Compound  Symmetry  Case  experimental value  Method  Remark  Result
AgAlSnS4  #82  -  -  SCAN+rVV10  -  formation energy -0.73 eV per atom
IrGa2  #225  -  -  optB88-vdW  -  lowest optical phonon at the zone centre (negative if imaginary) 129.3 cm⁻¹
Os2O5  #12  -  -  r²SCAN  without LO-TO splitting  highest zone-center phonon 851 cm⁻¹
Pd2Si3  #194  -  -  GGA-PBEsol  -  volume 15.6 Å³ per atom
NaBrCl2  #166  -  -  vdW-DF-cx  doubtful: the cell is unstable against strain in DFT  elastic constant C11 12.44 GPa; elastic constant C12 25.66 GPa; elastic constant C13 13.76 GPa; elastic constant C33 24.93 GPa; elastic constant C44 9.35 GPa
germanium carbide (GeC)  #166  -0.5% biaxial strain parallel to (0001)  -  HSE  -  calculated band gap 1.15 eV
Sc2MgSe4  #160  -  -  r²SCAN  -  static dielectric constant 18.2
MgPb2Sn3Te6  C2/m  -  -  LDA  -  calculated band gap 0.47 eV
Rh2CuAl  #99  -  -  GGA-PBEsol  without LO-TO splitting  highest zone-center phonon 323 cm⁻¹
CuInSiSe4  I-4  -  -  DD-RSH-CAM  -  calculated band gap 2.54 eV
CuPd  P-6m2  -  -  PET-OMAD-S (machine-learned potential)  without LO-TO splitting  highest zone-center phonon 248 cm⁻¹
aluminum telluride (Al2Te3)  #109  -  Al2Te3 (defect wurtzite): density 4.5 g/cm³  GGA-PBEsol  -  density 4.196 g/cm³; mean distance to the nearest neighbour 2.602 Å; lattice constant a 7.666 Å; lattice constant c 11.77 Å; mean distance from the Al site to its 4 nearest neighbours 2.638 Å